DFT results

With r2SCAN+rVV10, we obtain for the etch step (*Si)Ge(OH)3 + HF(g) → *SiH + GeF(OH)3(g) (HF breaking the last Ge-Si back bond) on slab of Si(111) whose top-layer atoms are each capped with one H (1.15 nm² cell) a change in outward dipole moment per cell from the initial surface to the transition state of -0.16 e Å, a Hirshfeld (stockholder) charge of the reacting silicon atom in the activated complex of 0.04 e, a Hirshfeld (stockholder) charge of the reacting germanium atom in the activated complex of 0.54 e, a Hirshfeld (stockholder) charge of the reacting fluorine atom in the activated complex of -0.23 e, a Hirshfeld (stockholder) charge of the reacting hydrogen atom in the activated complex of 0.01 e and a post-reaction outward dipole of the simulation cell minus that of the pre-reaction surface (any gas-phase product excluded) of 0.07 e Å.